| Formula | Symmetry | Theory | Average interlayer spacing [angstrom] |
|---|---|---|---|
| monoclinic Hf3Zr2S9Te | Cm, no. 8 | HSE06+D3 | 6.209 |
| V2CrS6 | C2/m | r2SCAN+D3(BJ) | 5.853 |
| monoclinic NbW2MoS8 | Pm, no. 6 | r2SCAN+D3(BJ) | 6.048 |
| ScBi2SbTe6 | Pm | HSE06+D3 | 10.41 |
| Hf4Se5Te3 | Pm | r2SCAN+D3(BJ) | 6.528 |
| monoclinic HfSn3S4Se4 | Cm, no. 8 | HSE06+D3 | 6.264 |
| monoclinic VPt3S3Se5 | Cm, no. 8 | r2SCAN+D3(BJ) | 5.450 |
| monoclinic W2S3Se | P21/m, no. 11 | r2SCAN+D3(BJ) | 6.314 |